Crystal  Symmetry  Method  Result
Y2Fe2In  Cmmm, orthorhombic  r2SCAN  shear modulus 37.5 GPa; Young's modulus 95.2 GPa; Poisson ratio 0.27; density 6.21 g/cm³; hydrostatic bulk modulus 68.6 GPa; universal anisotropy index 0.78
Sn4PoSe3  Pm  r2SCAN+rVV10  mean Bader basin volume (Sn) 25.7 Å³; mean Bader basin volume (Po) 37.2 Å³; mean Bader basin volume (Se) 31.4 Å³
BaCr2S4  Pmmn, orthorhombic  r2SCAN  bulk modulus 62 GPa
MgRuSi  P4/nmm, tetragonal  r2SCAN  permittivity at 633 nm (ε1) 1.1; permittivity at 633 nm (ε2) 18
TaZnGaAl  I-4m2, tetragonal  r2SCAN  quadrupole coupling size (Zn) 12.3 MHz; highest NQR line (Zn) 3.68 MHz; field gradient Vzz (Ga) -4.42 ×10²¹ V/m²; field gradient's asymmetry (Ga) 0.00; quadrupole coupling size (Ga) 18.3 MHz; highest NQR line (Ga) 9.14 MHz
La6PtTe5  C2/m  r2SCAN+rVV10  electrons per atom (filled shells, Te 5s) 1.6; band centre from the Fermi level (filled shells, Te 5s) -11.97 eV; electrons per atom (filled shells, Te 5p) 4.4; band centre from the Fermi level (filled shells, Te 5p) -3.68 eV
YSc2Rh3  P4/mmm, tetragonal  r2SCAN  absorption of a small sphere in water (400 to 700 nm) 23 μm²/μm³; absorption of a small sphere in water (700 to 1350 nm) 6.0 μm²/μm³
TaFe2B2  I4/mmm  r2SCAN  unscreened plasma energy of free electrons 5.13 eV; least unscreened plasma energy over polarisations 4.64 eV; lowest plasmon 22.43 eV; sunlight absorbed by an opaque piece 40 %; daylight through a 10 nm film 22 %; width of hyperbolic range 0.00 eV